| crystal | symmetry | system | functional | remark | result | experimental value |
|---|---|---|---|---|---|---|
| CaAu5 | F-43m | - | DFT-r2SCAN | - | a-axis lattice constant 7.796 Å | a = 7.747 Å (C15b) |
| isolated system of one neutral rubidium atom and one neutral molybdenum atom | - | lowest electronic state found, head-on collision, by centre-of-mass energy | scalar-relativistic ωB97M-V | not checked against measurements | minimum internuclear distance at a collision energy of 1 eV 2.344 Å; minimum internuclear distance at a collision energy of 3 eV 2.081 Å; minimum internuclear distance at a collision energy of 10 eV 1.744 Å; minimum internuclear distance at a collision energy of 30 eV 1.465 Å; minimum internuclear distance at a collision energy of 100 eV 1.165 Å; minimum internuclear distance at a collision energy of 300 eV 0.907 Å | - |